Calculated properties

RPBE on r²SCAN geometries gives the recoil ejection of Si from the surface of clean (100) surface of Si₀.₅Ge₀.₅ with a p(2×2) arrangement of buckled dimers (kick 50° from the outward normal at a random open azimuth to the Si atom, which has 3 Si-Ge bonds to the surface and lies 0.88 Å below the highest atom, 1.22 nm² cell at 0 K) (remark: not checked against measurements) an E_removal (neutral Si to infinite separation, unrelaxed) of 5.18 eV.
RPBE on r²SCAN geometries gives the recoil ejection of SiF from the surface of Si(111) with an on-top H monolayer (one per top Si) in which F replaces H at an areal density of 5.2 nm⁻² (center-of-mass impulse on SiF along the outward normal, with its Si atom 1.62 Å below the highest atom and 3 Si-Si bonds to the substrate, cell area 1.15 nm², T = 0 K) (remark: the same calculation in r2SCAN missed its lab check on differences between elements' cohesive energies) an energy to remove a neutral SiF fragment to infinity without any relaxation of 5.29 eV.
r²SCAN+rVV10 on r²SCAN geometries gives the recoil ejection of O from the surface of fluorinated monoclinic ZrO2(001), with 7.5 bridging F per nm² (momentum imparted along the outward normal to O lying 0.22 Å below the uppermost atom and held to the surface by 2 O-Zr bonds, 1.07 nm² surface cell at 0 K) (remark: not checked against measurements) an E_removal (neutral O to infinite separation, unrelaxed) of 9.43 eV.
HSE06 on r²SCAN geometries gives the recoil ejection of Si(OH)2 from the surface of α-quartz SiO2(0001) with 9.7 geminal silanols per nm² (kick along the outward normal to the group Si(OH)2 as a whole, which has 2 Si-O bonds to the surface and whose Si lies 1.00 Å below the highest atom, 1.44 nm² cell at 0 K) (remark: not checked against measurements) an energy to remove a neutral Si(OH)₂ fragment to infinity without any relaxation of 11.65 eV.
DFT-r2SCAN predicts that the recoil ejection of CuCl from the surface of Cl-modified Cu(111) (1.5 Cl nm⁻² added to the bare surface) (kick along the outward normal to the group CuCl as a whole with ligands that it shared with its neighbours, which has 9 Cu-Cu and 2 Cl-Cu bonds to the surface and whose Cu lies 1.84 Å below the highest atom, 0.66 nm² cell at 0 K) (remark: this method missed its lab check on differences between elements' cohesive energies) has an energy to remove a neutral CuCl fragment to infinity without any relaxation of 4.90 eV.
RPBE on r²SCAN geometries predicts that the recoil ejection of Se from the surface of monolayer of MoSe2 (kick along the outward normal to the Se atom, which has 3 Se-Mo bonds to the surface and is outermost, 1.51 nm² cell at 0 K) (remark: not checked against measurements) has an E_removal (neutral Se to infinite separation, unrelaxed) of 4.89 eV.
PBEsol on r²SCAN geometries predicts that the recoil ejection of Cl from the surface of initially clean TiN(100) with 5.6 Cl atoms added per nm² (outermost Cl atom with 1 Cl-Ti bond to the surface, recoil along the outward surface normal, 0.71 nm² cell, 0 K) (remark: not checked against measurements) has an E_removal (neutral Cl to infinite separation, unrelaxed) of 4.27 eV.
DFT-r2SCAN predicts that the recoil ejection of O from the surface of O-modified Ru(0001) (4.0 O nm⁻² added to the bare surface) (oxygen at the very top of the slab, attached through 3 O–Ru bonds, recoiling perpendicularly outward, 0 K, 0.76 nm² cell) (remark: this method missed its lab check on differences between elements' cohesive energies) has an E_removal (neutral O to infinite separation, unrelaxed) of 6.13 eV.
r²SCAN+rVV10 on r²SCAN geometries gives the recoil ejection of SH from the surface of Ge(100)-(2×1), with one SH and one H on each dimer, and every SH on the same side of the row (surface-normal impulse toward the vacuum on all of SH, linked to the slab by 1 S–Ge bond, its S located 0.23 Å below the uppermost atom, 1.28 nm² cell at 0 K) (remark: the same calculation in r2SCAN missed its lab check on differences between elements' cohesive energies) an energy to remove a neutral SH fragment to infinity without any relaxation of 3.10 eV.
DFT-r2SCAN gives the recoil ejection of Al from the surface of adsorbate-free AlN(101̄0) (momentum imparted along the outward normal to Al lying 0.21 Å below the uppermost atom and held to the surface by 3 Al-N bonds, 0.93 nm² surface cell at 0 K) (remark: not checked against measurements) an E_removal (neutral Al to infinite separation, unrelaxed) of 11.73 eV.
r²SCAN+rVV10 on r²SCAN geometries predicts that the recoil ejection of W from the surface of bare W(110) (kick along the outward normal to the W atom, which has 10 W-W bonds to the surface and is outermost, 0.85 nm² cell at 0 K) (remark: the same calculation in r2SCAN missed its lab check on differences between elements' cohesive energies; the free atom's calculated spin isn't the real one's) has an E_removal (neutral W to infinite separation, unrelaxed) of 10.52 eV.
HSE06 on r²SCAN geometries predicts that the recoil ejection of H from the surface of β-Si3N4(0001) with 6.0 Si-H and 6.0 NH per nm² (outermost H atom with 1 H-Si bond to the surface, recoil along the outward surface normal, 1.50 nm² cell, 0 K) (remark: not checked against measurements) has an E_removal (neutral H to infinite separation, unrelaxed) of 4.05 eV.
PBEsol on r²SCAN geometries gives the recoil ejection of N from the surface of adsorbate-free GaN(101̄0) (kick 25° from the outward normal at a random open azimuth to the N atom, which has 3 N-Ga bonds to the surface and is outermost, 0.99 nm² cell at 0 K) (remark: not checked against measurements) an E_removal (neutral N to infinite separation, unrelaxed) of 7.40 eV.
DFT-r2SCAN gives the recoil ejection of O from the surface of bare α-MoO3(010) (outermost O atom with 1 O-Mo bond to the surface, recoil along the outward surface normal, 1.29 nm² cell, 0 K) (remark: not checked against measurements; may be a few % off, from the pseudopotentials) an E_removal (neutral O to infinite separation, unrelaxed) of 6.81 eV.
HSE06 on r²SCAN geometries predicts that the recoil ejection of HfF from the surface of fluorinated monoclinic HfO2(001), with 7.6 bridging F per nm² (kick along the outward normal to the group HfF as a whole with ligands that it shared with its neighbours, which has 4 Hf-O, 1 Hf-F and 1 F-Hf bonds to the surface and whose Hf lies 1.13 Å below the highest atom, 1.06 nm² cell at 0 K) (remark: not checked against measurements) has an energy to remove a neutral HfF fragment to infinity without any relaxation of 20.53 eV.
PBEsol on r²SCAN geometries gives the recoil ejection of Ga(OH) from the surface of rearranged form of amorphous InGaZnO4 with OH (center-of-mass impulse on Ga(OH) along the outward normal, with its Ga atom 2.48 Å below the highest atom and 3 Ga-O bonds to the substrate, cell area 1.16 nm², T = 0 K) (remark: not checked against measurements; a learned potential made the glass) an energy to remove a neutral Ga(OH) fragment to infinity without any relaxation of 8.54 eV.